CH3NH* → CH3N* + H* on Rh(111)
functional: rev-vdW-DF2
remark: not checked against measurements
ΔE_rxn (species adsorbed separately): -0.52 eV

diffusion of the Si self-interstitial along the Σ5 (210)[001] symmetric tilt grain boundary in fluorite NiSi2
functional: RPBE
remark: not checked against measurements; the defect's lowest form includes an antisite, and might come apart
segregation energy relative to the same defect in bulk NiSi2 (negative = favourable): -3.37 eV

gaseous YCl3(NCMe), name: (acetonitrile)trichloroyttrium
functional: binary-encounter-Bethe (BEB) theory on Hartree-Fock orbitals with an ωB97M-V threshold
remark: not checked against measurements; Hartree-Fock's electronic state may differ from DFT's
total electron-impact ionization cross section at 12 eV: 0.309 Å²
total electron-impact ionization cross section at 15 eV: 3.00 Å²
total electron-impact ionization cross section at 20 eV: 7.41 Å²
total electron-impact ionization cross section at 30 eV: 13.3 Å²
total electron-impact ionization cross section at 50 eV: 18.1 Å²
total electron-impact ionization cross section at 70 eV: 19.1 Å²

reaction BC* → B* + C* on Si-terminated tetragonal WSi2(112)
functional: harmonic transition-state theory on rev-vdW-DF2
remark: this method missed its lab check on barriers; the surface itself rearranges
log10 of the forward rate constant in s⁻¹ at 200 °C: -5.9
log10 of the forward rate constant in s⁻¹ at 300 °C: -2.6
log10 of the forward rate constant in s⁻¹ at 400 °C: -0.3

the aqueous cleavage of the Si-O bond of Si(C2H5)(OH)2-OSiH3 (a cluster model of a low-k film or a silane's monolayer) by HF2⁻, 3 further explicit waters, etchant at 1 mol/L, associative path
functional: ωB97M-V/C-PCM//B3LYP-D4
remark: this method missed its lab check; a lower path may exist
activation free energy at 25 °C (largest rise from the reactants or any earlier minimum): 63.4 kJ/mol
log10 of the per-bond transition state theory rate in s⁻¹ at 25 °C in 1 M etchant: 1.7

gas-phase reaction NbF5 + NH3 → NbF4(NH2) + HF
functional: r²SCAN-D4//PBE0-D3(BJ)
remark: not checked against measurements
enthalpy of reaction at 298 K: 63.0 kJ/mol

amorphous oxide with a metal composition of In:Ga:Zn = 5:1:6, 36 Zn atoms, defect-free, quenched sample 3
functional: r2SCAN
remark: such values missed their lab check; a learned potential made the glass
mean absolute ⁶⁷Zn quadrupolar coupling constant C_Q over all sites: 20.5 MHz
mean zinc-67 quadrupolar coupling magnitude C_Q for the 29 atoms with 4 oxygen nearest neighbours: 20.3 MHz
mean zinc-67 quadrupolar coupling magnitude C_Q for the 7 atoms with 5 oxygen nearest neighbours: 21.8 MHz

free pair of neutral beryllium and lanthanum atoms, lowest electronic state found, relative to the separate atoms
functional: scalar-relativistic LDA
remark: not checked against measurements
potential energy of interaction with the atoms 0.125 Å apart: 10270.5 eV
potential energy of interaction with the atoms 0.15 Å apart: 7487.7 eV
potential energy of interaction with the atoms 0.2 Å apart: 4355.2 eV
potential energy of interaction with the atoms 0.25 Å apart: 2707.8 eV
potential energy of interaction with the atoms 0.3 Å apart: 1782.6 eV
potential energy of interaction with the atoms 0.35 Å apart: 1237.5 eV

adsorbed CH3CH2CH3 on Si-terminated C54-TiSi2(111)
functional: detailed balance with unit sticking on optB88-vdW//rev-vdW-DF2
remark: the same calculation in rev-vdW-DF2 missed its lab check on binding energies
log10 of the desorption rate constant in s⁻¹ at 200 °C: 11.5
log10 of the desorption rate constant in s⁻¹ at 300 °C: 12.0
log10 of the desorption rate constant in s⁻¹ at 400 °C: 12.3

reaction HfF4(NH3)(g) → HfF4(g) + NH3(g)
functional: r²SCAN-D4//ωB97X-D3(BJ)
remark: not checked against measurements
bond cleavage energy at 0 K: 1.00 eV

amorphous InGaZnO4 of low density (5.24 g/cm³), O atom (bonded to 2 In, 1 Ga and 1 Zn at 1.88 to 2.21 Å), defect-free, quenched sample 3
functional: r2SCAN
remark: such values missed their lab check; a learned potential made the glass
¹⁷O quadrupolar coupling constant C_Q: 2.89 MHz
electric-field-gradient (EFG) asymmetry η: 0.32

[Ce(NH3)(OH)(H2O)6]²⁺(aq), distorted square antiprismatic, doublet
functional: B3LYP-D4/C-PCM with no outer waters
maximum harmonic vibrational wavenumber: 3869 cm^-1

free pair of neutral sulfur and technetium atoms, lowest electronic state found, head-on collision, by centre-of-mass energy
functional: scalar-relativistic Hartree-Fock
remark: not checked against measurements
turning-point distance for a collision energy of 1 eV: 1.794 Å
turning-point distance for a collision energy of 3 eV: 1.699 Å
turning-point distance for a collision energy of 10 eV: 1.518 Å
turning-point distance for a collision energy of 30 eV: 1.292 Å
turning-point distance for a collision energy of 100 eV: 1.024 Å
turning-point distance for a collision energy of 300 eV: 0.788 Å

CCCCC* dissociation into CCCC* and C* on the Si-terminated TaSi2(10-12) surface
functional: rev-vdW-DF2
remark: the surface itself rearranges
r‡(C–C), breaking bond: 2.23 Å
imaginary frequency of the transition state (magnitude, rigid slab): 264 cm^-1
q_ads(TS), net Bader charge: -5.61 e
ZPVE correction to the forward barrier height: -0.03 eV

the 180° domain wall on (10-10) in R3c LiNbO3, the X wall, at -2% biaxial strain across the polar axis
functional: LDA on r²SCAN+rVV10 geometries
remark: not checked against measurements; the cell's two walls differ
domain wall energy per unit area: 152.1 mJ/m²
activation energy per unit area for moving the entire domain wall one step: 31.9 mJ/m²

amorphous TiO2 surface bearing 4.1 OH groups per nm², reaction Hf(NO3)4 → Hf(NO3)3* + NO3*, 1.46 nm² cell, gas at 10 Pa
functional: transition-state theory on HSE06-D3(BJ)//r²SCAN+rVV10
remark: r2SCAN+rVV10 missed its lab check on sticking probabilities; a lower path may exist; one patch of a glass that a learned potential made; the product can fall back, so it assumes a further step that takes 1 s
log₁₀ of the net reaction rate per surface site (s⁻¹) at 150 °C, side reactions ignored: -1.1
log₁₀ of the net reaction rate per surface site (s⁻¹) at 250 °C, side reactions ignored: -1.6
log₁₀ of the net reaction rate per surface site (s⁻¹) at 350 °C, side reactions ignored: -3.8
log₁₀ of the net reaction rate per surface site (s⁻¹) at 450 °C, side reactions ignored: -5.5